freestanding Hf0.5Zr0.5O2 membrane with (100) faces and 4 cation layers, derived from the polar oIII polymorph (Pca2_1), polar axis along c, alternating Hf and Zr planes, 2 H2O adsorbed per 26 Å² surface cell on each side | r2SCAN+rVV10 (remark: not checked against measurements) | ⟨M–O⟩ bond length of 2-coordinated O at the positive polar (P⁺) termination: 2.01 Å | avg. Bader charge of O (CN = 2, +P surface): -1.27 e
freestanding HfO2 membrane with (101) faces and 8 cation layers, derived from the polar oIII polymorph (Pca2_1), polar axis along c, under -1.5% biaxial strain, clean surfaces | r2SCAN+rVV10 (remark: not checked against measurements; it may have no barrier to the lower form; only metastable) | ⟨M–O⟩ bond length of 2-coordinated O at the positive polar (P⁺) termination: 2.02 Å | avg. Bader charge of O (CN = 2, +P surface): -1.32 e | ⟨M–O⟩ bond length of 3-coordinated O at the positive polar (P⁺) termination: 2.14 Å | avg. Bader charge of O (CN = 3, +P surface): -1.31 e
freestanding ZrO2 membrane with (011) faces and 10 cation layers, derived from the polar oIII polymorph (Pca2_1), without surface passivation, polar axis along [001] | r2SCAN+rVV10 (remark: not checked against measurements; it may have no barrier to the lower form; only metastable) | ⟨M–O⟩ bond length of 2-coordinated O at the positive polar (P⁺) termination: 2.01 Å | avg. Bader charge of O (CN = 2, +P surface): -1.26 e | ⟨M–O⟩ bond length of 3-coordinated O at the positive polar (P⁺) termination: 2.17 Å | avg. Bader charge of O (CN = 3, +P surface): -1.34 e